Compound & Space group & System & Functional & Remark & Result \\
\hline
Ta2CSe & Imm2 & - & PET-OMat-S (machine-learned potential) & - & wavenumber of the lowest-lying optical phonon at the Brillouin zone centre (negative if imaginary) 88.59 cm-1 \\
FeNi$_3$ & I4/mmm & Mo$_{\mathrm{Fe}}$ center, sublattice concentration 1/8 & GGA-PBEsol & - & lattice constant a 3.495 Å; c lattice constant 7.001 Å; ⟨d⟩ from the doped site to its 12 NNs 2.492 Å; relative change in volume per atom 0.977 % \\
CN$_2$NbTa$_2$(010) & Amm2 & 18.5 Å thick film & GGA-PBEsol & - & vacuum work function 4.3 eV \\
willemite-II Si3N4 & I-43d & Ga substituting for Si, 1 in 12 & DFT-LDA & - & largest local magnetic moment (spin contribution) 0.068 Bohr magnetons \\
Fe3CoB2 & Fmm2 & (110) surface, 5.4 Å film & GGA-PBE & - & theoretical E$_g$ 0.0 eV \\
AlB$_2$N$_2$P(100) & Imm2 & 4.0 Å thick film & MACE-MPA-0 (machine-learned potential) & - & E$_{surf}$ 0.9 J/m^2 \\
alpha-Al & - & Pb$_{\mathrm{Al}}$ center, Pb doping level: 6.25% & GGA-PBEsol & - & electronic density of states near the Fermi level (within about 0.4 eV) 0.399 states/eV per atom \\
Al$_4$CuRh & I422 & Al$_{\mathrm{Cu}}^{0}$ center, 24-atom cell, chemical potentials of the pure elements & SevenNet-0 (machine-learned potential) & - & formation enthalpy 0.4 eV \\
CMo$_3$N$_3$Nb & P3m1 & Vac$_{\mathrm{N}}^{0}$ center (site 1 of 3), 32-atom cell, chemical potentials of the pure elements & rev-vdW-DF2 & doubtful: it includes the strain energy of another functional's geometry & formation enthalpy 2.4 eV \\
wurtzite CdSe(10-10) & - & 11.2 Å thick film & PET-MAD-S 1.6 (machine-learned potential) & - & E$_{surf}$ 0.3 J/m^2 \\
C$_4$NbTa$_2$Ti(11-20) & R3m & 6.3 Å thick film & GGA-PBE & - & E$_{surf}$ 3.3 J/m^2 \\
RbMnSb & P4/nmm & (100) surface, 4.6 Å film & GGA-PBEsol & not the ground state & average nearest-neighbor distance ⟨d$_{NN}$⟩ 2.921 Å; height difference between the highest and lowest nuclei in the film 3.394 Å; shortest interatomic contact 2.610 Å \\
AlGa$_4$P$_5$ & Imm2 & - & GGA-PBE & - & formation enthalpy -0.5 eV atom⁻¹ \\
thortveitite-type Ge$_2$In$_2$O$_7$(110) & - & 16.0 Å thick film & HSE06@PBE & - & ionization potential (IP) 8.8 eV \\
CoPtSi$_4$ & P4/mmm & - & GGA-PBEsol & - & electronic density of states near the Fermi level (within about 0.4 eV) 0.217 states/eV per atom \\
In$_8$La$_3$Pb & Pmmm & Cd$_{\mathrm{In}}$ center (site 3 of 5), Cd doping level: 6.25% & GGA-PBEsol & doubtful & electronic density of states near the Fermi level (within about 0.4 eV) 0.492 states/eV per atom \\